Task: estimate the r2SCAN meta-GGA result for a (010)-oriented surface of enargite (Cu₃AsS₄) (outermost layer Cu₂S₂, subsurface CuAsS₂).
Answer: surface energy σ 0.29 J/m^2